DFT results

| Formula | Symmetry | System | Theory | Remark | Result |
|---|---|---|---|---|---|
| Al2GeO | I-42d, no. 122 | p-type carriers | HSE06+SOC | - | thermopower S with 1e+18 carriers/cm³ at 600 K 11 uV/K; thermopower S with 1e+19 carriers/cm³ at 600 K 14 uV/K; thermopower S with 1e+20 carriers/cm³ at 600 K 38 uV/K; thermopower S with 1e+21 carriers/cm³ at 600 K 52 uV/K |
| Bi2Ca2O2Se3 | C2/m, no. 12 | p-type carriers | r²SCAN+SOC | The undoped crystal's own electrons and holes change the coefficient by 10 μV/K or more up to 10¹⁸ per cm³ at 900 K, and the second set's often at heavier doping and lower temperature too. Those values hang on the gap, and on giving electrons and holes the same relaxation time. r2SCAN usually makes a gap too narrow. HSE06 gives these bands a gap of 0.97 eV | thermopower S with 1e+18 carriers/cm³ at 600 K 496 uV/K; thermopower S with 1e+19 carriers/cm³ at 600 K 305 uV/K; thermopower S with 1e+20 carriers/cm³ at 600 K 153 uV/K; thermopower S with 1e+21 carriers/cm³ at 600 K 56 uV/K |
| Bi6O8S | R-3, no. 148 | negative charge carriers (e⁻) | r²SCAN+SOC | - | thermopower S with 1e+18 carriers/cm³ at 600 K -607 uV/K; thermopower S with 1e+19 carriers/cm³ at 600 K -409 uV/K; thermopower S with 1e+20 carriers/cm³ at 600 K -218 uV/K; thermopower S with 1e+21 carriers/cm³ at 600 K -65 uV/K |
| LiP | P21/c | electrons | HSE06+SOC | - | thermopower S with 1e+18 carriers/cm³ at 600 K -548 uV/K; thermopower S with 1e+19 carriers/cm³ at 600 K -353 uV/K; thermopower S with 1e+20 carriers/cm³ at 600 K -183 uV/K; thermopower S with 1e+21 carriers/cm³ at 600 K -92 uV/K |
| Th2B2C3 | Pnnm | holes | r²SCAN+SOC | The undoped crystal's own electrons and holes change the coefficient by 10 μV/K or more up to 10²¹ per cm³ at 300 K, up to 10²¹ at 600 K and up to 10²¹ at 900 K, and the second set's often at heavier doping and lower temperature too. Those values, of which some even have their sign reversed, hang on the overlap, and on giving electrons and holes the same relaxation time. r2SCAN can close a real gap. HSE06 gives these bands no gap | thermopower S with 1e+18 carriers/cm³ at 600 K -28 uV/K; thermopower S with 1e+19 carriers/cm³ at 600 K -28 uV/K; thermopower S with 1e+20 carriers/cm³ at 600 K -28 uV/K; thermopower S with 1e+21 carriers/cm³ at 600 K -20 uV/K |
| alpha-BrHfN | - | p-type carriers | HSE06+SOC | - | thermopower S with 1e+18 carriers/cm³ at 600 K 569 uV/K; thermopower S with 1e+19 carriers/cm³ at 600 K 371 uV/K; thermopower S with 1e+20 carriers/cm³ at 600 K 174 uV/K; thermopower S with 1e+21 carriers/cm³ at 600 K 38 uV/K |
| AlCuTe2 | Pm, no. 6 | p-type carriers | HSE06+SOC | - | thermopower S with 1e+18 carriers/cm³ at 600 K 516 uV/K; thermopower S with 1e+19 carriers/cm³ at 600 K 324 uV/K; thermopower S with 1e+20 carriers/cm³ at 600 K 169 uV/K; thermopower S with 1e+21 carriers/cm³ at 600 K 81 uV/K |
| Mg3O8V2 | Cmce, no. 64 | p-type carriers | r²SCAN+SOC | - | thermopower S with 1e+18 carriers/cm³ at 600 K 763 uV/K; thermopower S with 1e+19 carriers/cm³ at 600 K 565 uV/K; thermopower S with 1e+20 carriers/cm³ at 600 K 368 uV/K; thermopower S with 1e+21 carriers/cm³ at 600 K 180 uV/K |
| BaF7Nb | P21/m, no. 11 | negative charge carriers (e⁻) | HSE06+SOC | The electrons are so heavy that they may hop rather than move in bands, which the calculation assumes | thermopower S with 1e+18 carriers/cm³ at 600 K -838 uV/K; thermopower S with 1e+19 carriers/cm³ at 600 K -639 uV/K; thermopower S with 1e+20 carriers/cm³ at 600 K -441 uV/K; thermopower S with 1e+21 carriers/cm³ at 600 K -241 uV/K |
| AsBr3Ca3 | Pm-3m, no. 221 | negative charge carriers (e⁻) | HSE06+SOC | - | thermopower S with 1e+18 carriers/cm³ at 600 K -605 uV/K; thermopower S with 1e+19 carriers/cm³ at 600 K -407 uV/K; thermopower S with 1e+20 carriers/cm³ at 600 K -217 uV/K; thermopower S with 1e+21 carriers/cm³ at 600 K -75 uV/K |
| SrHfV2O8 | C2/m | electrons | HSE06+SOC | - | thermopower S with 1e+18 carriers/cm³ at 600 K -627 uV/K; thermopower S with 1e+19 carriers/cm³ at 600 K -430 uV/K; thermopower S with 1e+20 carriers/cm³ at 600 K -237 uV/K; thermopower S with 1e+21 carriers/cm³ at 600 K -71 uV/K |
| GaLaO6Te | P-31c, no. 163 | p-type carriers | HSE06+SOC | - | thermopower S with 1e+18 carriers/cm³ at 600 K 827 uV/K; thermopower S with 1e+19 carriers/cm³ at 600 K 628 uV/K; thermopower S with 1e+20 carriers/cm³ at 600 K 430 uV/K; thermopower S with 1e+21 carriers/cm³ at 600 K 234 uV/K |
| AgC2O6Sc | C2/c, no. 15 | p-type carriers | r²SCAN+SOC | The holes are so heavy that they may hop rather than move in bands, which the calculation assumes | thermopower S with 1e+18 carriers/cm³ at 600 K 829 uV/K; thermopower S with 1e+19 carriers/cm³ at 600 K 630 uV/K; thermopower S with 1e+20 carriers/cm³ at 600 K 432 uV/K; thermopower S with 1e+21 carriers/cm³ at 600 K 231 uV/K |
| pyrite-type PdSb2 | - | negative charge carriers (e⁻) | r²SCAN+SOC | The undoped crystal's own electrons and holes change the coefficient by 10 μV/K or more up to 10²¹ per cm³ at 300 K, up to 10²¹ at 600 K and up to 10²¹ at 900 K, and the second set's often at heavier doping and lower temperature too. Those values, of which some even have their sign reversed, hang on the overlap, and on giving electrons and holes the same relaxation time. HSE06 gives these bands no gap | thermopower S with 1e+18 carriers/cm³ at 600 K 28 uV/K; thermopower S with 1e+19 carriers/cm³ at 600 K 28 uV/K; thermopower S with 1e+20 carriers/cm³ at 600 K 28 uV/K; thermopower S with 1e+21 carriers/cm³ at 600 K 10 uV/K |
| Cs3O5Re | Cmcm, no. 63 | p-type carriers | HSE06+SOC | The holes are so heavy that they may hop rather than move in bands, which the calculation assumes | thermopower S with 1e+18 carriers/cm³ at 600 K 828 uV/K; thermopower S with 1e+19 carriers/cm³ at 600 K 630 uV/K; thermopower S with 1e+20 carriers/cm³ at 600 K 431 uV/K; thermopower S with 1e+21 carriers/cm³ at 600 K 229 uV/K |
| AsInTeZn | R3m, no. 160 | negative charge carriers (e⁻) | HSE06+SOC | - | thermopower S with 1e+18 carriers/cm³ at 600 K -248 uV/K; thermopower S with 1e+19 carriers/cm³ at 600 K -98 uV/K |
| Bi2ClO4Tm | P4/mmm, no. 123 | negative charge carriers (e⁻) | HSE | - | thermopower S with 1e+18 carriers/cm³ at 600 K -424 uV/K; thermopower S with 1e+19 carriers/cm³ at 600 K -232 uV/K; thermopower S with 1e+20 carriers/cm³ at 600 K -81 uV/K |
| Ga4As3N | P-43m | holes | HSE06+SOC | - | thermopower S with 1e+18 carriers/cm³ at 600 K -9 uV/K; thermopower S with 1e+19 carriers/cm³ at 600 K 18 uV/K; thermopower S with 1e+20 carriers/cm³ at 600 K 152 uV/K; thermopower S with 1e+21 carriers/cm³ at 600 K 115 uV/K |
| LaO4Ta | Pbca, no. 61 | p-type carriers | r²SCAN+SOC | - | thermopower S with 1e+18 carriers/cm³ at 600 K 759 uV/K; thermopower S with 1e+19 carriers/cm³ at 600 K 561 uV/K; thermopower S with 1e+20 carriers/cm³ at 600 K 364 uV/K; thermopower S with 1e+21 carriers/cm³ at 600 K 177 uV/K |
| Hf2ZrNiPd3As4 | Pm | electrons | r²SCAN+SOC | The undoped crystal's own electrons and holes change the coefficient by 10 μV/K or more up to 10²⁰ per cm³ at 300 K, up to 10²¹ at 600 K and up to 10²¹ at 900 K, and the second set's often at heavier doping and lower temperature too. Those values, of which some even have their sign reversed, hang on the overlap, and on giving electrons and holes the same relaxation time. r2SCAN can close a real gap. HSE06 gives these bands no gap | thermopower S with 1e+18 carriers/cm³ at 600 K 2 uV/K; thermopower S with 1e+19 carriers/cm³ at 600 K 2 uV/K; thermopower S with 1e+20 carriers/cm³ at 600 K -5 uV/K; thermopower S with 1e+21 carriers/cm³ at 600 K -47 uV/K |
| La4O7Pd | C2/m, no. 12 | negative charge carriers (e⁻) | r²SCAN+SOC | The undoped crystal's own electrons and holes change the coefficient by 10 μV/K or more up to 10¹⁸ per cm³ at 600 K and up to 10¹⁹ at 900 K, and the second set's often at heavier doping and lower temperature too. Those values hang on the gap, and on giving electrons and holes the same relaxation time. r2SCAN usually makes a gap too narrow. HSE06 gives these bands a gap of 2.17 eV | thermopower S with 1e+18 carriers/cm³ at 600 K -580 uV/K; thermopower S with 1e+19 carriers/cm³ at 600 K -422 uV/K; thermopower S with 1e+20 carriers/cm³ at 600 K -228 uV/K; thermopower S with 1e+21 carriers/cm³ at 600 K -61 uV/K |
| LiO3Ta | Cmcm, no. 63 | negative charge carriers (e⁻) | HSE06+SOC | - | thermopower S with 1e+18 carriers/cm³ at 600 K -582 uV/K; thermopower S with 1e+19 carriers/cm³ at 600 K -385 uV/K; thermopower S with 1e+20 carriers/cm³ at 600 K -202 uV/K; thermopower S with 1e+21 carriers/cm³ at 600 K -66 uV/K |
| Mg3N3W | Cmcm, no. 63 | p-type carriers | r²SCAN+SOC | The undoped crystal's own electrons and holes change the coefficient by 10 μV/K or more up to 10²⁰ per cm³ at 300 K, up to 10²⁰ at 600 K and up to 10²¹ at 900 K, and the second set's often at heavier doping and lower temperature too. Those values, of which some even have their sign reversed, hang on the overlap, and on giving electrons and holes the same relaxation time. r2SCAN can close a real gap | thermopower S with 1e+18 carriers/cm³ at 600 K -3 uV/K; thermopower S with 1e+19 carriers/cm³ at 600 K -3 uV/K; thermopower S with 1e+20 carriers/cm³ at 600 K -2 uV/K; thermopower S with 1e+21 carriers/cm³ at 600 K -14 uV/K |
| GaInSe4Zn | I-4, no. 82 | p-type carriers | r²SCAN+SOC | - | thermopower S with 1e+18 carriers/cm³ at 600 K 629 uV/K; thermopower S with 1e+19 carriers/cm³ at 600 K 432 uV/K; thermopower S with 1e+20 carriers/cm³ at 600 K 245 uV/K; thermopower S with 1e+21 carriers/cm³ at 600 K 104 uV/K |
| Al2MgTe4 | I-4, no. 82 | negative charge carriers (e⁻) | r²SCAN+SOC | - | thermopower S with 1e+18 carriers/cm³ at 600 K -632 uV/K; thermopower S with 1e+19 carriers/cm³ at 600 K -435 uV/K; thermopower S with 1e+20 carriers/cm³ at 600 K -246 uV/K; thermopower S with 1e+21 carriers/cm³ at 600 K -102 uV/K |
| scheelite-type CaF4Zn | - | negative charge carriers (e⁻) | HSE06+SOC | - | thermopower S with 1e+18 carriers/cm³ at 600 K -510 uV/K; thermopower S with 1e+19 carriers/cm³ at 600 K -314 uV/K; thermopower S with 1e+20 carriers/cm³ at 600 K -136 uV/K |
| ordered CuInSe0.5S1.5 | C2, no. 5 | negative charge carriers (e⁻) | r²SCAN+SOC | The undoped crystal's own electrons and holes change the coefficient by 10 μV/K or more up to 10¹⁸ per cm³ at 600 K and up to 10¹⁹ at 900 K, and the second set's often at heavier doping and lower temperature too. Those values hang on the gap, and on giving electrons and holes the same relaxation time. r2SCAN usually makes a gap too narrow. HSE06 gives these bands a gap of 1.09 eV | thermopower S with 1e+18 carriers/cm³ at 600 K -197 uV/K; thermopower S with 1e+19 carriers/cm³ at 600 K -121 uV/K; thermopower S with 1e+20 carriers/cm³ at 600 K -48 uV/K |
| Cu2La2O2SeTe | P4mm, no. 99 | negative charge carriers (e⁻) | r²SCAN+SOC | - | thermopower S with 1e+18 carriers/cm³ at 600 K -551 uV/K; thermopower S with 1e+19 carriers/cm³ at 600 K -354 uV/K; thermopower S with 1e+20 carriers/cm³ at 600 K -174 uV/K; thermopower S with 1e+21 carriers/cm³ at 600 K -91 uV/K |
| BaN2Ti | P4/nmm, no. 129 | p-type carriers | HSE06+SOC | - | thermopower S with 1e+18 carriers/cm³ at 600 K 729 uV/K; thermopower S with 1e+19 carriers/cm³ at 600 K 531 uV/K; thermopower S with 1e+20 carriers/cm³ at 600 K 333 uV/K; thermopower S with 1e+21 carriers/cm³ at 600 K 140 uV/K |
| BeCd4Se5 | I-4, no. 82 | p-type carriers | r²SCAN+SOC | - | thermopower S with 1e+18 carriers/cm³ at 600 K 623 uV/K; thermopower S with 1e+19 carriers/cm³ at 600 K 425 uV/K; thermopower S with 1e+20 carriers/cm³ at 600 K 236 uV/K; thermopower S with 1e+21 carriers/cm³ at 600 K 94 uV/K |
| BiScSe3 | P21/m, no. 11 | negative charge carriers (e⁻) | HSE06+SOC | - | thermopower S with 1e+18 carriers/cm³ at 600 K -525 uV/K; thermopower S with 1e+19 carriers/cm³ at 600 K -330 uV/K; thermopower S with 1e+20 carriers/cm³ at 600 K -153 uV/K; thermopower S with 1e+21 carriers/cm³ at 600 K -36 uV/K |
| Ba3CaNb2O9 | P-3m1, no. 164 | p-type carriers | HSE06+SOC | - | thermopower S with 1e+18 carriers/cm³ at 600 K 812 uV/K; thermopower S with 1e+19 carriers/cm³ at 600 K 614 uV/K; thermopower S with 1e+20 carriers/cm³ at 600 K 415 uV/K; thermopower S with 1e+21 carriers/cm³ at 600 K 217 uV/K |